Calculated properties

formula & space group & system & theory & remark & log₁₀ solubility of Br (Br/host atomic ratio) at 100 °C & log₁₀ solubility of Br (Br/host atomic ratio) at 400 °C & log₁₀ solubility of Br (Br/host atomic ratio) at 800 °C \\
\hline
Ni3Al & Pm-3m & interstitial Br, under 1 bar of Br2, if no compound forms & r2SCAN meta-GGA & not checked against measurements; run without spin, though r2SCAN would give the crystal moments; the small cell strains the interstitial, raising its energy & -83.8 & -48.7 & -32.4 \\
dititanium nitride (Ti$_{2}$N) & P4$_{2}$/mnm, No. 136 & $\mathrm{Br_{i}}$, 1 bar Br$_{2}$ atmosphere, in the absence of compound formation & RPBE on rescaled r2SCAN geometries & not checked against measurements & -62.9 & -36.9 & -24.9 \\